DFT results

With r2SCAN meta-GGA, we obtain for Sn₂InY₂ [P4/mbm] a ratio of absorption cross-section to particle volume for a small sphere suspended in water at wavelengths of 400 to 700 nm of 13 μm²/μm³ and a ratio of absorption cross-section to particle volume for a small sphere suspended in water at wavelengths of 700 to 1350 nm of 4.9 μm²/μm³.

Calculations on Ni₄TaTi [P4/mmm] with r2SCAN meta-GGA yield a calculated VBM–CBM gap of 0.0 eV.

Calculations on K4CdP2 [R-3m] with r²SCAN+rVV10 yield an average volume of potassium atoms by Bader partitioning of 25.6 Å³, an average volume of cadmium atoms by Bader partitioning of 39.7 Å³ and an average volume of phosphorus atoms by Bader partitioning of 50.3 Å³.

Calculations on Co₂Li₆O₇ [P1̄] with r²SCAN+U yield a nearest-neighbour bond length d(Co–O) of 1.81 Å and a nearest-neighbour bond length d(Li–O) of 1.90 Å.

With r²SCAN+rVV10, we obtain for PdIr₃La₈Te₄ [R3̄m] an average volume of lanthanum atoms by Bader partitioning of 23.1 Å³, an average volume of iridium atoms by Bader partitioning of 33.5 Å³, an average volume of palladium atoms by Bader partitioning of 32.1 Å³ and an average volume of tellurium atoms by Bader partitioning of 41.4 Å³.

Calculations on PdAuGa4 [I41/amd] with r2SCAN meta-GGA yield a size of the Ga NMR quadrupolar coupling CQ of 8.90 MHz and a highest pure quadrupole resonance frequency of gallium of 5.06 MHz.

With r2SCAN meta-GGA, we obtain for Ga₂PdRh [P4/mmm] a ΔHf of -0.6 eV/atom.

Calculations on YTl₂NaF₆ [C2/m] with r2SCAN meta-GGA yield an average volume of sodium atoms by Bader partitioning of 7.8 Å³, an average volume of thallium atoms by Bader partitioning of 28.4 Å³, an average volume of yttrium atoms by Bader partitioning of 12.0 Å³ and an average volume of fluorine atoms by Bader partitioning of 15.7 Å³.

With r2SCAN meta-GGA, we obtain for In₂Au₂Mg [Pmmn] a 44 component of the elastic stiffness tensor in Voigt notation of 34.4 GPa, a 55 component of the elastic stiffness tensor in Voigt notation of 34.1 GPa and a 66 component of the elastic stiffness tensor in Voigt notation of 17.4 GPa.

With r2SCAN meta-GGA, we obtain for SnTa₃C₂ [P6₃/mmc] a mean atoms-in-molecules (AIM) charge on Ta of 1.53 e, a mean atoms-in-molecules (AIM) charge on Sn of -0.60 e and a mean atoms-in-molecules (AIM) charge on C of -1.99 e.

Calculations on Li₂GeBr₄ [Fdd2] with r²SCAN+rVV10 yield an energy above the convex hull of 26 meV atom⁻¹, a cohesion energy of 3.10 eV/atom and a calculated density of 3.86 g/cc.

With r²SCAN + spin-orbit coupling, we obtain for InBi₂AgS₅ [Cmc2₁] a valence-band spin splitting Δv of 0.00 meV, a conduction band spin-splitting energy of 130 meV and a spin-splitting strength α in the conduction band of 0.85 eV Å.

With r²SCAN+U, we obtain for Ba2CuMgMn2F14 [P-1] a cell volume per atom of 13 A^3/atom.

Calculations on In₅Co₂Sc₄ [P2/m] with r2SCAN meta-GGA yield a d ln μ/d ln V of the magnetic moment μ of 1.09 and a bulk modulus of 75.8 GPa.

With r2SCAN meta-GGA, we obtain for PaRuP [P-6m2] a nearest-neighbour bond length d(Ru–P) of 2.40 Å and a nearest-neighbour bond length d(Pa–Ru) of 3.00 Å.

Calculations on Pd₂LaSrSb₂ [P6₃/mmc] with r²SCAN+rVV10 yield a real part of the dielectric function at 633 nm of 5.1 and a dielectric loss factor ε″ at 633 nm wavelength of 14.